Formula; System; Functional; Remark; Distance from the attacked Si to the molecule's Br [Å]
porous carbon-doped oxide (SiCOH) with a methyl-to-silicon ratio of 2:3 (Si27C18O45H54 supercell); reaction Si-CH3 + HBr → Si-Br + CH4 of one molecule with one Si-CH3 bond, in the product state for a single 1.84 Å bond selected for its low transition-state energy, attacked Si coordinated by 3 O and 1 C, leaving C by 3 H and 1 Si at 111°, 111° and 112° to that bond; r²SCAN+rVV10; the glass is a bond-switching model; 2.21